Calculated properties

Au on Si's site next to interstitial Li in diamond cubic Si in Fd-3m (charge 0, spin 1, about C3v symmetry, nucleus: Li with 9 Si at 2.47 to 2.76 Å and 1 Au at 2.48 Å, part of the defect, 2.48 Å from the atom with the most spin) was studied in r²SCAN on HSE06 geometries (remark: the ground state is unsure), where its ⁷Li Fermi contact coupling A$_{iso}$ equals -2.15 MHz, its anisotropic ⁷Li hyperfine constant b (A∥ = a + 2b) equals 0.11 MHz, its ⁷Li quadrupole coupling constant (QCC) equals 0.14 MHz and its spin density integrated over the atom's Voronoi cell equals 0.028 electrons.
NO adsorbed on Rh(111) precovered with 6.0 Cl per nm² (1.01 nm² cell) was studied in rev-vdW-DF2 (remark: this method missed its lab check on clean surfaces), where its adsorption energy (negative values indicate binding) equals -2.29 eV and its ΔΔE_ads vs. clean surface (positive = weaker binding) equals 0.39 eV.
Within r²SCAN+rVV10, a shorted capacitor of wurtzite ZnO (0001) between Ta-ended TaC(111) electrodes (8 cation planes thick, rock-salt TaC strained to fit the film, single domain, planes counted from the interface that the polarization points away from) (remark: not checked against measurements; an interface reacted) is found to have a cation–anion polar displacement along the film normal in cation plane 7 of 0.75 Å and a cation–anion polar displacement along the film normal in cation plane 8 of -2.00 Å.
An O atom (neighbours Ga at 1.82 Å (which has 4 O), Ga at 1.86 Å (4 O), Ga at 2.13 Å (5 O)) in amorphous Ga$_{2}$O$_{3}$ (quench 6, defect-free, rearranged to lower energy, 1 eV broadening, energies calibrated to expt. ZnO peak) was studied in r²SCAN with half a core hole (remark: not checked against measurements; a learned potential made the glass), where its oxygen K-edge photoabsorption cross section at peak 1 of 2 equals 1.17 Mb and its O K-edge absorption cross section at the 2nd of 2 peaks equals 0.94 Mb.
Within DFT-HSE06, polar orthorhombic (Pca21) Hf0.75Zr0.25O2 with Ti on 3.12% of the cation sites (stress-free, one quasi-random Hf23Zr8TiO64 cell) is found to have a mean static relative permittivity at constant strain of 23.1, a static dielectric constant along the long a axis at fixed strain of 20.0, an ε$_{b}$ at fixed strain (static) of 25.0 and a static dielectric constant parallel to the polarization axis c at constant strain of 24.2.
Within DFT-r2SCAN, an unsupported (0001) film with a thickness of 1.9 nm, made of vanadium disilicide in P6$_{2}$22 (9-layer slab at 300 K, current in the [10$\bar{1}$0] direction) (remark: not checked against measurements; magnetic here, unlike the bulk, perhaps spuriously) is found to have a ballistic Landauer conductance per unit width at μ − E$_{F}$ = -0.2 eV of 6.58 G₀/nm, a ballistic Landauer conductance per unit width at μ − E$_{F}$ = -0.1 eV of 6.67 G₀/nm, a ballistic Landauer conductance per unit width at μ − E$_{F}$ = +0.1 eV of 6.25 G₀/nm and a ballistic Landauer conductance per unit width at μ − E$_{F}$ = +0.2 eV of 7.80 G₀/nm.
Within DFT-r2SCAN, an O atom (bonded to 2 In and 1 Ga; 3.65 Å from the defect) at interstitial H (charge -1; as H on metal; nearest metals Zn at 1.6 Å, In at 1.9 Å, In at 3.0 Å, In at 3.4 Å and In at 3.5 Å) in amorphous multicomponent oxide with In, Ga and Zn cations in a mole ratio of 3:1:1 (remark: such values missed their lab check; a learned potential made the glass; usually not the lowest form at this charge) is found to have a nuclear quadrupole coupling constant C_Q of ¹⁷O of 4.00 MHz and a η$_{Q}$ of 0.88.
The metal atom (of those within 4 Å) whose 1s level changes most at an O vacancy (charge +2) in amorphous In-Ga-Zn oxide (In:Ga:Zn = 1:3:2) was studied in HSE06 on r²SCAN geometries (remark: such values missed their lab check; a learned potential made the glass; some sites include a lasting rearrangement of the glass), where its average absolute value of e²qQ/h (C_Q) for ⁶⁷Zn at 13 such sites occupied by zinc equals 37.5 MHz, its lowest absolute value of C_Q(⁶⁷Zn) across 13 Zn-occupied sites equals 8.9 MHz, its max abs(C_Q) of ⁶⁷Zn over 13 sites where the atom is Zn equals 56.5 MHz, its standard deviation (1σ) of the magnitude of the ⁶⁷Zn quadrupolar coupling constant C_Q over 13 Zn sites equals 16.0 MHz, its average absolute quadrupolar coupling constant C_Q of Zn-67, 4 sites bonded to 3 O equals 52.6 MHz and its average absolute quadrupolar coupling constant C_Q of Zn-67, 7 sites bonded to 4 O equals 29.1 MHz.